| compound | system | theory | remark | result |
|---|---|---|---|---|
| Sc(MeCp)3 adsorbed on Al/Sc-terminated Al3Sc(111) precovered with 6.9 CH3 per nm² | simulation cell of 2.03 nm² in the surface plane | optB88-vdW//rev-vdW-DF2 | the same calculation in rev-vdW-DF2 missed its lab check on clean surfaces | adsorption energy (negative if bound) -0.81 eV |
| atomic N adsorbed on AlN(10-10), with one OH on each top Al and one H on each top N | surface coverage 1.08 /nm² | ωB97M-V//r²SCAN+rVV10 | not checked against measurements; the surface is metastable, as it has a lower form; a bond of the surface opens | adsorption energy (negative if bound) -1.66 eV; adsorption energy (against half a free N2 molecule) 3.35 eV |
| HF adsorbed on Si-terminated Mo3Si(110) precovered with 8.9 F per nm² | 1.35 nm² cell | RPBE//rev-vdW-DF2 | the same calculation in rev-vdW-DF2 missed its lab check on clean surfaces; the surface itself rearranges | adsorption energy (negative if bound) -0.40 eV |
| hexafluoroacetylacetone (enol) adsorbed on bare bixbyite In2O3(111) | adsorbed without dissociation, 0.56/nm² | HSE06-D3//r²SCAN+rVV10 | not checked against measurements | adsorption energy (negative if bound) -2.39 eV |
| Si2H6* on Si-terminated tetragonal WSi2(112) with Br* preadsorbed at 6.4 nm⁻² | simulation cell of 1.24 nm² in the surface plane | RPBE//rev-vdW-DF2 | the same calculation in rev-vdW-DF2 missed its lab check on clean surfaces; the surface itself rearranges; the layer has a lower arrangement that the search missed | adsorption energy (negative if bound) 0.32 eV; change in adsorption energy from the clean surface (positive if weaker) 0.12 eV |
| Ir(acac)3 adsorbed on Ir(211) precovered with 5.5 H per nm² | 1.82 nm² cell, acac: acetylacetonate | optB88-vdW//rev-vdW-DF2 | the same calculation in rev-vdW-DF2 missed its lab check on clean surfaces | adsorption energy (negative if bound) -2.01 eV; change in adsorption energy from the clean surface (positive if weaker) 1.31 eV |
| Co(iPr-dad)2 adsorbed on Co/Si-terminated CoSi(100) precovered with 1.9 N(CH3)2 per nm² | 1.56 nm² cell, iPr-dad: 1,4-diisopropyl-1,4-diazabutadiene | r²SCAN+rVV10//rev-vdW-DF2 | the same calculation in rev-vdW-DF2 missed its lab check on clean surfaces; the energy of spin polarization is rev-vdW-DF2's; the slab's lower magnetic state isn't used | adsorption energy (negative if bound) -1.40 eV; change in adsorption energy from the clean surface (positive if weaker) 0.72 eV |
| IrCl(CO)3/IrAl(110) adsorption system (Al/Ir-terminated, 3.9 C2H5/nm² preadsorbed) | simulation cell of 1.02 nm² in the surface plane | RPBE//rev-vdW-DF2 | the same calculation in rev-vdW-DF2 missed its lab check on clean surfaces | adsorption energy (negative if bound) -0.24 eV |
| MoOCl4 adsorbed on Mo(321) with a precoverage of 10.8 NH nm⁻² | simulation cell of 1.11 nm² in the surface plane | r²SCAN+rVV10//rev-vdW-DF2 | the same calculation in rev-vdW-DF2 missed its lab check on clean surfaces; the layer rearranges into a higher form than its reference, and a lower one may exist; a pose with a barely broken bond is lower; an adsorbed state may be short-lived | adsorption energy (negative if bound) -4.63 eV |
| SiH3N(CH3)2 adsorbed on Si-terminated C54-TiSi2(111) precovered with 3.9 (Cp) per nm² | simulation cell of 1.82 nm² in the surface plane | r²SCAN+rVV10//rev-vdW-DF2 | the same calculation in rev-vdW-DF2 missed its lab check on clean surfaces; it may split as it lands; the layer has a lower arrangement that the search missed | adsorption energy (negative if bound) -0.43 eV |
| CH3 on θ-CuAl2(001), Al-terminated, precovered with hfac at 2.2 nm⁻² | 1.83 nm² cell, hfac: hexafluoroacetylacetonate | RPBE//rev-vdW-DF2 | the same calculation in rev-vdW-DF2 missed its lab check on clean surfaces; the surface itself rearranges; the layer rearranges into a lower form than its reference; the search may have missed a lower arrangement of the layer | adsorption energy (negative if bound) -1.71 eV |
| SiBr3N(CH3)2 adsorbed on Mo/Si-terminated tetragonal MoSi2(110) | - | RPBE//rev-vdW-DF2 | the same calculation in rev-vdW-DF2 missed its lab check; an adsorbate has partly split | adsorption energy (negative if bound) -0.61 eV; formation energy (against CH4(g), NH3(g), SiH4(g), HBr(g) and H2(g)) -0.69 eV |
| GaMe3 adsorbed on bare WC(0001), ending in W | coverage 1.14 per nm², intact | vdW-DF2 | the same calculation in r2SCAN+rVV10 missed its lab check; at best metastable, as a reacted form is lower in r2SCAN+rVV10 | adsorption energy (negative if bound) -0.90 eV |
| AlI3 adsorbed on Al/Co-terminated CoAl(110) precovered with 17.6 Co per nm² | 0.91 nm² cell | RPBE//rev-vdW-DF2 | the same calculation in rev-vdW-DF2 missed its lab check on clean surfaces; may include the slab's own magnetism; a pose with a barely broken bond is lower; close to its periodic image, so may depend on the cell's size; an adsorbate has partly split; an adsorbed state may be short-lived; it may split as it lands; a ligand has nearly left the adsorbed molecule | adsorption energy (negative if bound) -2.23 eV |
| CH2CO adsorbed on Ni/Si-terminated NiSi(010) (axes b < a < c) | - | rev-vdW-DF2 | this method missed its lab check | adsorption energy (negative if bound) -2.54 eV; formation energy (against CH4(g), H2O(g) and H2(g)) 1.32 eV |
| hydroxylated α-Al2O3(0001) with 5.1 terminal OH and 5.1 bridging OH per nm², with HBr adsorbed | adsorbed without dissociation, 0.73/nm² | r²SCAN+rVV10 | not checked against measurements; at best metastable, as a reacted form is lower in r2SCAN+rVV10 | adsorption energy (negative if bound) -0.29 eV |